AlIn<sub>3</sub> (Pm-3m) was studied in PET-MAD-S 1.6 (machine-learned potential) (remark: doubtful: the cell and its end members may not have kept one structure), where its mixing enthalpy (reference states: Al and In, both in space group Fm-3m) equals 134.4 meV atom⁻¹.